Relaxed structures from a DFT study of Si on Ga's site at the P core of the 90° Shockley partial in GaP (F-43m)

They can include metastable forms and reference structures, such as a clean host or a free molecule. Learned potentials proposed many of the starting structures, and made any amorphous part.

The defect in the dipole's cell (Ga287P288Si, charge -3), relaxed in r2SCAN:
576
Lattice="18.8726 -18.9398 0.0166 21.1277 18.9398 -0.0294 0 0 15.4207" pbc="T T T"
P 19.638 -16.181 0.013
Ga 21.838 -15.378 0.013
P 15.045 -13.053 0.009
Ga 17.276 -12.246 0.009
P 10.552 -9.899 0.011
P 17.265 -9.874 0.005
P 19.542 -6.714 0.002
Ga 8.271 -5.883 0.011
Ga 28.375 -5.945 -0.002
P 21.893 -3.552 -0.002
P 28.45 -3.603 0.003
P 34.843 -3.634 0.032
P 8.185 -3.52 0.011
Ga 3.667 -2.754 0.012
Ga 17.497 -2.763 -0.003
Ga 30.646 -2.785 0.036
P 31.018 -0.478 0.042
P 17.826 -0.412 -0.003
P 36.718 -0.43 0.003
Ga 34.425 0.249 0.026
Ga 1.072 0.394 0.019
Ga 7.601 0.396 0.046
P 34.03 2.633 0.003
P 27.009 2.746 0.005
P 20.323 2.757 -0.007
Ga 36.244 3.51 -0.016
Ga 16 3.612 -0.006
Ga 22.565 3.559 -0.004
P 29.403 5.834 0.006
P 22.676 5.922 -0.007
P 16.071 5.953 -0.004
Ga 31.661 6.626 -0.009
Ga 18.277 6.726 -0.01
Ga 24.918 6.707 -0.001
P 18.298 9.075 -0.009
P 24.954 9.074 -0.008
Ga 13.879 9.84 0.007
Ga 20.507 9.871 -0.013
Ga 27.194 9.859 -0.001
P 13.854 12.176 0.031
P 20.472 12.227 -0.016
P 27.171 12.231 -0.013
Ga 16.049 12.977 0.002
Ga 22.684 13.022 -0.017
P 22.583 15.38 -0.022
Ga 18.126 16.158 -0.008
P 3.321 -0.398 0.069
Ga 29.328 3.433 0.057
Ga 13.385 0.592 0.231
Ga 11.163 0.591 1.293
P 11.775 -3.436 1.786
P 10.549 2.837 1.822
P 16.308 -16.188 1.934
Ga 18.518 -15.383 1.938
P 18.419 -13.02 1.933
P 25.042 -12.971 1.909
Ga 13.896 -12.28 1.939
Ga 20.635 -12.228 1.931
P 13.905 -9.884 1.93
P 20.61 -9.865 1.928
P 27.224 -9.84 1.906
Ga 16.147 -9.082 1.935
Ga 22.825 -9.063 1.926
Ga 29.447 -9.104 1.914
Ga 9.442 -9.049 1.941
P 29.444 -6.774 1.914
P 16.194 -6.705 1.938
P 22.859 -6.707 1.924
P 9.454 -6.645 1.932
Ga 18.442 -5.92 1.932
Ga 25.079 -5.922 1.918
Ga 11.712 -5.827 1.869
P 18.569 -3.554 1.938
P 25.173 -3.567 1.916
P 4.838 -3.528 1.946
Ga 20.819 -2.751 1.928
Ga 27.391 -2.788 1.911
Ga 14.125 -2.703 1.901
P 21.095 -0.395 1.933
P 27.664 -0.44 1.887
Ga 16.828 0.393 1.949
Ga 23.343 0.412 1.916
Ga 37.793 0.389 1.904
P 4.073 2.767 1.922
P 17.034 2.757 1.921
P 23.66 2.766 1.929
Ga 32.831 3.372 1.926
Ga 25.938 3.543 1.948
Ga 6.24 3.62 1.888
Ga 19.248 3.555 1.925
Ga 12.711 3.68 1.892
P 32.787 5.801 1.917
P 19.356 5.916 1.919
P 26.035 5.913 1.93
P 12.76 6.008 1.915
Ga 14.977 6.729 1.921
Ga 21.577 6.717 1.921
Ga 28.307 6.654 1.947
Ga 8.369 6.761 1.867
P 14.986 9.068 1.928
P 21.615 9.08 1.916
P 28.334 9.054 1.925
Ga 17.192 9.85 1.921
Ga 23.84 9.878 1.918
P 17.161 12.193 1.921
P 23.818 12.242 1.914
Ga 19.353 13.007 1.914
Ga 26.047 13.046 1.917
P 19.259 15.358 1.909
Ga 21.443 16.168 1.906
P 21.153 18.529 1.912
Ga 31.627 -5.945 1.969
P 31.6 -3.605 2.026
Ga 33.776 -2.752 1.955
Ga 7.068 -2.683 1.977
P 33.322 -0.475 1.951
P 14.631 -0.385 1.974
Ga 4.463 0.411 1.981
P 30.485 2.615 1.979
P 6.75 -0.325 2.098
Ga 29.973 0.25 2.052
P 11.315 -0.349 3.518
Ga 34.521 0.345 3.722
Ga 26.121 -9.092 3.839
Ga 12.791 -9.041 3.85
P 26.126 -6.756 3.845
P 12.815 -6.642 3.831
Ga 28.348 -6.052 3.84
P 28.351 -3.74 3.824
Ga 24.131 -2.757 3.844
Ga 10.76 -2.645 3.765
P 24.39 -0.401 3.846
P 36.777 -0.412 3.844
Ga 26.623 0.367 3.786
P 34.08 2.709 3.843
P 13.735 2.769 3.809
P 7.281 2.896 3.838
Ga 15.944 3.546 3.842
Ga 36.295 3.543 3.832
Ga 9.476 3.671 3.767
P 16.042 5.905 3.845
P 22.685 5.932 3.847
P 9.466 6.01 3.789
Ga 18.255 6.695 3.845
Ga 24.927 6.727 3.849
Ga 31.677 6.652 3.842
Ga 11.672 6.766 3.84
P 18.289 9.049 3.843
P 11.668 9.099 3.841
P 24.974 9.1 3.844
Ga 13.884 9.847 3.849
Ga 20.497 9.858 3.844
Ga 27.22 9.9 3.843
P 20.469 12.215 3.84
P 27.226 12.29 3.838
Ga 16.061 12.984 3.846
Ga 22.678 13.015 3.84
P 22.574 15.372 3.835
Ga 18.155 16.168 3.836
P 19.645 -16.176 3.868
Ga 21.848 -15.377 3.869
P 15.074 -13.027 3.862
P 21.744 -13.017 3.86
Ga 17.299 -12.233 3.862
Ga 23.947 -12.22 3.851
P 10.558 -9.881 3.866
P 17.28 -9.865 3.859
P 23.912 -9.867 3.851
Ga 19.508 -9.075 3.857
P 19.551 -6.712 3.856
Ga 15.081 -5.881 3.864
Ga 21.778 -5.911 3.852
Ga 8.344 -5.779 3.866
P 21.9 -3.552 3.851
P 34.869 -3.616 3.853
P 15.178 -3.509 3.873
P 8.367 -3.362 3.872
Ga 3.649 -2.761 3.865
Ga 17.47 -2.744 3.865
P 3.325 -0.401 3.867
P 17.802 -0.394 3.92
Ga 1.095 0.402 3.853
Ga 13.524 0.388 3.884
Ga 20.049 0.403 3.883
P 27.066 2.712 3.865
P 20.327 2.761 3.854
Ga 29.42 3.41 3.917
Ga 22.568 3.565 3.853
P 29.426 5.826 3.886
P 13.867 12.184 3.857
Ga 30.486 -2.88 3.979
Ga 7.736 0.59 4.098
P 29.941 -0.586 4.455
Ga 9.952 0.585 5.162
P 27.886 -0.574 5.529
Ga 27.386 -2.87 5.741
P 33.551 -0.448 5.673
P 10.519 2.834 5.678
Ga 12.719 3.59 5.744
Ga 8.372 6.751 5.733
P 16.313 -16.18 5.801
Ga 18.527 -15.382 5.801
P 18.423 -13.017 5.794
P 25.039 -12.971 5.793
Ga 13.943 -12.229 5.788
Ga 20.639 -12.228 5.791
P 20.611 -9.864 5.787
P 13.926 -9.849 5.777
P 27.225 -9.845 5.768
Ga 16.166 -9.067 5.785
Ga 22.825 -9.065 5.778
Ga 29.441 -9.091 5.789
Ga 9.443 -9.042 5.792
P 29.442 -6.758 5.789
P 16.21 -6.699 5.78
P 22.858 -6.71 5.78
P 9.454 -6.642 5.793
Ga 31.655 -6.012 5.811
Ga 18.455 -5.916 5.783
Ga 25.079 -5.937 5.775
Ga 11.71 -5.825 5.777
P 31.629 -3.681 5.847
P 4.817 -3.553 5.785
P 18.585 -3.555 5.781
P 25.164 -3.585 5.775
P 11.763 -3.431 5.776
Ga 20.834 -2.752 5.782
Ga 33.771 -2.812 5.758
Ga 7.032 -2.698 5.782
Ga 14.083 -2.68 5.823
P 21.14 -0.399 5.791
Ga 4.309 0.402 5.827
Ga 16.668 0.403 5.84
Ga 23.373 0.415 5.779
Ga 37.824 0.402 5.763
P 4.064 2.772 5.787
P 17.009 2.756 5.779
P 23.67 2.771 5.775
Ga 19.235 3.547 5.775
Ga 25.946 3.549 5.761
Ga 32.94 3.516 5.781
Ga 6.24 3.62 5.787
P 12.748 5.946 5.755
P 19.35 5.91 5.774
P 26.038 5.921 5.772
P 32.842 5.895 5.774
Ga 14.96 6.708 5.768
Ga 21.572 6.712 5.771
Ga 28.3 6.689 5.781
P 14.979 9.053 5.771
P 21.612 9.073 5.77
P 28.33 9.078 5.773
Ga 17.19 9.835 5.768
Ga 23.837 9.87 5.769
P 17.167 12.18 5.761
P 23.811 12.231 5.766
Ga 19.358 13.006 5.767
Ga 26.038 13.028 5.762
P 19.269 15.361 5.762
Ga 21.455 16.175 5.768
P 21.197 18.541 5.775
P 6.496 -0.38 5.856
P 14.375 -0.326 5.944
P 30.699 2.676 5.859
Ga 31.368 0.361 6.059
P 9.802 -0.371 7.368
Ga 10.408 -2.667 7.615
P 24.532 -0.395 7.643
Ga 34.553 0.341 7.607
Ga 26.854 0.385 7.583
Ga 9.491 3.64 7.622
P 19.644 -16.175 7.736
Ga 21.844 -15.374 7.73
P 15.068 -13.024 7.723
P 21.749 -13.009 7.721
Ga 17.297 -12.23 7.724
Ga 23.944 -12.178 7.71
P 10.56 -9.868 7.725
P 17.277 -9.86 7.718
P 23.925 -9.828 7.708
Ga 12.801 -9.061 7.708
Ga 19.508 -9.07 7.716
Ga 26.142 -9.051 7.696
P 12.844 -6.679 7.687
P 19.552 -6.705 7.715
P 26.171 -6.7 7.704
Ga 8.272 -5.881 7.723
Ga 15.103 -5.905 7.71
Ga 21.783 -5.907 7.711
Ga 28.393 -5.935 7.716
P 28.46 -3.577 7.708
P 34.866 -3.649 7.674
P 8.185 -3.518 7.724
P 15.231 -3.543 7.706
P 21.912 -3.544 7.711
Ga 3.674 -2.754 7.728
Ga 17.502 -2.757 7.712
Ga 24.151 -2.742 7.701
P 17.83 -0.407 7.713
P 36.779 -0.425 7.688
Ga 20.065 0.402 7.705
P 27.103 2.742 7.658
P 34.078 2.696 7.714
P 7.332 2.783 7.694
P 20.323 2.76 7.703
P 13.805 2.892 7.698
Ga 29.425 3.473 7.723
Ga 36.298 3.544 7.709
Ga 15.996 3.615 7.704
Ga 22.564 3.562 7.695
P 22.676 5.925 7.7
P 29.426 5.868 7.702
P 9.46 5.982 7.657
P 16.068 5.956 7.7
Ga 11.67 6.734 7.682
Ga 18.275 6.725 7.7
Ga 24.918 6.711 7.696
Ga 31.679 6.67 7.701
P 11.667 9.072 7.692
P 18.299 9.072 7.699
P 24.955 9.078 7.698
Ga 13.886 9.817 7.703
Ga 20.508 9.87 7.698
Ga 27.194 9.865 7.702
P 13.869 12.151 7.719
P 20.477 12.225 7.696
P 27.171 12.235 7.696
Ga 16.065 12.951 7.683
Ga 22.688 13.022 7.697
P 22.592 15.379 7.696
Ga 18.15 16.149 7.685
Ga 30.696 -2.888 7.839
P 3.339 -0.397 7.794
Ga 1.098 0.402 7.757
Ga 7.601 0.396 7.76
Ga 13.382 0.592 7.943
P 31.299 -0.604 8.269
Ga 11.162 0.59 9.005
P 33.329 -0.606 9.362
P 11.776 -3.434 9.498
P 10.548 2.836 9.533
P 25.042 -12.969 9.623
Ga 20.637 -12.224 9.647
P 13.906 -9.882 9.643
P 20.615 -9.86 9.642
P 27.22 -9.839 9.622
Ga 16.149 -9.08 9.648
Ga 22.831 -9.055 9.639
Ga 29.437 -9.101 9.636
P 29.435 -6.768 9.644
P 22.872 -6.697 9.637
P 9.455 -6.641 9.646
Ga 18.447 -5.916 9.644
Ga 25.094 -5.907 9.632
Ga 11.713 -5.824 9.584
P 18.58 -3.55 9.649
P 25.203 -3.548 9.63
Ga 33.782 -2.919 9.608
Ga 27.431 -2.777 9.642
Ga 14.125 -2.701 9.613
Ga 20.834 -2.746 9.637
P 21.149 -0.392 9.628
P 27.726 -0.425 9.584
Ga 23.426 0.406 9.59
Ga 37.767 0.39 9.64
P 4.075 2.768 9.639
P 17.033 2.762 9.631
P 23.676 2.765 9.611
Ga 32.812 3.388 9.635
Ga 25.951 3.533 9.594
Ga 6.241 3.622 9.602
Ga 19.247 3.559 9.633
Ga 12.71 3.679 9.604
P 32.785 5.81 9.624
P 19.355 5.92 9.63
P 26.041 5.909 9.614
P 12.76 6.005 9.626
Ga 14.978 6.723 9.63
Ga 21.576 6.718 9.628
Ga 28.303 6.676 9.635
Ga 8.367 6.762 9.582
P 14.988 9.059 9.634
P 21.614 9.08 9.628
P 28.332 9.068 9.628
Ga 17.192 9.846 9.627
Ga 23.841 9.875 9.628
P 17.16 12.191 9.623
P 23.819 12.24 9.628
Ga 19.353 13.003 9.623
Ga 26.048 13.044 9.63
P 19.256 15.356 9.617
Ga 21.44 16.168 9.618
P 21.133 18.529 9.629
P 16.309 -16.188 9.664
Ga 18.523 -15.381 9.663
P 18.42 -13.019 9.652
Ga 13.898 -12.277 9.651
Ga 9.443 -9.044 9.657
P 16.198 -6.703 9.65
Ga 31.655 -6.072 9.688
P 4.84 -3.53 9.663
Ga 7.069 -2.684 9.692
P 14.631 -0.384 9.685
Ga 4.469 0.411 9.705
Ga 16.826 0.397 9.66
P 30.456 2.673 9.689
P 31.638 -3.764 9.758
P 6.755 -0.325 9.815
Ga 29.927 0.343 9.894
P 11.315 -0.35 11.23
P 12.813 -6.65 11.543
Ga 10.76 -2.645 11.478
P 24.442 -0.39 11.549
P 36.622 -0.436 11.498
Ga 26.686 0.414 11.516
P 34.001 2.636 11.545
P 13.737 2.769 11.519
P 7.283 2.894 11.549
Ga 22.579 3.559 11.546
Ga 9.477 3.668 11.479
P 9.466 6.006 11.5
Ga 24.932 6.715 11.547
P 24.975 9.091 11.55
P 22.565 15.371 11.549
Ga 18.134 16.159 11.537
P 19.648 -16.177 11.586
Ga 21.85 -15.373 11.583
P 15.04 -13.067 11.576
P 21.748 -13.012 11.573
Ga 17.274 -12.255 11.577
Ga 23.951 -12.207 11.565
P 10.555 -9.896 11.58
P 17.268 -9.882 11.571
P 23.924 -9.849 11.564
Ga 12.785 -9.052 11.565
Ga 19.5 -9.082 11.569
Ga 26.135 -9.059 11.554
P 19.553 -6.716 11.566
P 26.157 -6.711 11.561
Ga 28.375 -5.955 11.572
Ga 15.078 -5.885 11.575
Ga 21.782 -5.908 11.563
Ga 8.344 -5.78 11.58
P 28.44 -3.611 11.571
P 34.858 -3.637 11.566
P 15.179 -3.512 11.583
P 21.915 -3.547 11.561
P 8.367 -3.364 11.585
Ga 3.642 -2.763 11.578
Ga 17.471 -2.744 11.572
Ga 24.152 -2.745 11.559
P 3.31 -0.404 11.581
P 17.815 -0.394 11.621
Ga 34.275 0.26 11.553
Ga 1.074 0.397 11.573
Ga 13.524 0.388 11.595
Ga 20.068 0.401 11.573
P 20.336 2.76 11.555
P 27.017 2.759 11.55
Ga 15.945 3.549 11.554
Ga 29.323 3.479 11.6
Ga 36.241 3.495 11.553
P 16.042 5.909 11.559
P 22.688 5.926 11.55
P 29.399 5.865 11.584
Ga 31.665 6.632 11.562
Ga 18.254 6.7 11.558
Ga 11.67 6.76 11.551
P 11.667 9.091 11.553
P 18.284 9.056 11.558
Ga 13.892 9.81 11.571
Ga 20.495 9.859 11.556
Ga 27.219 9.896 11.555
P 13.879 12.132 11.593
P 20.461 12.216 11.554
P 27.225 12.287 11.551
Ga 16.057 12.966 11.553
Ga 22.672 13.013 11.552
Ga 30.632 -2.813 11.671
P 30.975 -0.499 11.759
Ga 7.74 0.589 11.812
Ga 9.954 0.585 12.874
P 10.522 2.833 13.388
Ga 8.37 6.751 13.442
P 16.283 -16.204 13.505
Ga 18.503 -15.397 13.507
P 18.41 -13.03 13.504
P 25.04 -12.971 13.503
Ga 13.877 -12.309 13.502
Ga 20.63 -12.231 13.5
P 13.895 -9.906 13.486
P 20.61 -9.865 13.497
P 27.223 -9.845 13.478
Ga 9.441 -9.052 13.505
Ga 16.14 -9.099 13.495
Ga 22.827 -9.055 13.488
Ga 29.436 -9.089 13.493
P 29.437 -6.758 13.498
P 16.197 -6.722 13.488
P 22.869 -6.695 13.491
P 9.453 -6.649 13.505
Ga 31.649 -6.02 13.527
Ga 18.444 -5.928 13.491
Ga 25.093 -5.899 13.488
Ga 11.708 -5.83 13.488
P 4.814 -3.556 13.494
P 18.578 -3.564 13.486
P 25.203 -3.537 13.491
P 11.763 -3.435 13.486
Ga 20.829 -2.758 13.485
Ga 27.441 -2.769 13.499
Ga 33.805 -2.814 13.511
Ga 7.029 -2.699 13.493
Ga 14.083 -2.682 13.531
P 33.384 -0.544 13.523
P 21.136 -0.403 13.489
P 27.738 -0.383 13.472
Ga 4.306 0.4 13.533
Ga 16.674 0.402 13.542
Ga 23.367 0.415 13.474
Ga 37.703 0.364 13.458
P 30.393 2.541 13.532
P 4.067 2.77 13.496
P 17.014 2.756 13.487
P 23.656 2.77 13.485
Ga 32.797 3.301 13.504
Ga 19.243 3.545 13.481
Ga 6.242 3.62 13.497
Ga 12.722 3.588 13.454
Ga 25.92 3.556 13.489
P 32.762 5.754 13.484
P 12.751 5.943 13.465
P 19.352 5.91 13.483
P 26.028 5.923 13.486
Ga 14.962 6.706 13.489
Ga 21.577 6.707 13.48
Ga 28.289 6.687 13.506
P 14.98 9.049 13.502
P 21.612 9.07 13.48
P 28.326 9.074 13.49
Ga 17.184 9.847 13.486
Ga 23.838 9.862 13.478
P 17.151 12.194 13.489
P 23.81 12.225 13.475
Ga 19.344 13.012 13.48
Ga 26.036 13.024 13.473
P 19.242 15.367 13.477
Ga 21.43 16.176 13.475
P 21.121 18.537 13.466
P 31.657 -3.714 13.559
P 6.494 -0.382 13.565
Si 29.963 0.221 13.597
P 14.379 -0.327 13.651
P 9.803 -0.373 15.079
Ga 10.408 -2.669 15.324
Ga 9.492 3.64 15.331
P 21.746 -13.013 15.427
Ga 23.94 -12.182 15.418
P 23.92 -9.833 15.417
Ga 12.79 -9.081 15.415
Ga 19.497 -9.079 15.423
Ga 26.135 -9.056 15.403
P 12.839 -6.694 15.394
P 26.158 -6.708 15.412
Ga 15.096 -5.914 15.417
Ga 21.772 -5.913 15.418
P 15.227 -3.55 15.414
Ga 24.126 -2.748 15.413
P 24.405 -0.393 15.405
Ga 20.058 0.4 15.406
Ga 26.651 0.401 15.4
P 7.334 2.782 15.402
P 13.809 2.891 15.408
P 9.462 5.982 15.364
Ga 11.672 6.734 15.389
P 11.669 9.07 15.394
